Computed values

With G0W0@r2SCAN (with r2SCAN's spin-orbit coupling added), we obtain for PbAs2O6 in #193 a minimum vertical band gap from one-shot GW with spin-orbit coupling of 5.01 eV and a calculated direct QP gap minus fundamental QP gap (G_0W_0, SOC included) of 0.37 eV.